When orthorhombic MgCrF5 (P212121, No. 19) is calculated with DFT-HSE06, the calculated least direct gap is 5.35 eV.

When monoclinic Tl2Ag2CdF6 (C2/m, No. 12) is calculated with DFT-HSE06, the calculated least direct gap is 3.93 eV, the calculated band gap with spin-orbit coupling is 3.70 eV and the calculated least direct gap with spin-orbit coupling is 3.83 eV.

When orthorhombic Li3AlGeO5 (Pna21, No. 33) is calculated with DFT-r2SCAN, the calculated least direct gap is 4.96 eV.

When orthorhombic Cs5PS4Cl2 (Amm2, No. 38) is calculated with DFT-HSE06, the calculated least direct gap is 3.85 eV and the calculated band gap with spin-orbit coupling is 3.83 eV.